At the DFT (r2SCAN) level, orthorhombic Au₄GaK (No. 63) shows a net magnetic moment of 0.00 μB/atom. According to DFT (PBE), orthorhombic GaLi₄SiY₂ (No. 51) has a net magnetic moment of 0.00 μB/atom.